{"formula": "Sr2IrPt3Al4", "sg": "P-4m2", "xc": "GGA-PBEsol", "elastic stiffness constant C33 [GPa]": 154.9, "elastic stiffness constant C44 [GPa]": 46.14, "isotropic Poisson ratio (VRH)": 0.337, "longitudinal wave velocity of the polycrystalline aggregate [km s⁻¹]": 4.245, "polycrystalline transverse sound velocity [km s⁻¹]": 2.107, "Debye temperature from elastic wave velocities [K]": 263.5}
{"formula": "CaIn2SnO6", "sg": "R-3", "xc": "GGA-PBEsol", "lowest optical phonon frequency at Γ (imaginary shown as negative) [cm^-1]": 118.9, "average high-frequency dielectric constant": 3.875, "long-wavelength index of refraction (isotropic average)": 1.968, "extraordinary minus ordinary refractive index": -0.250}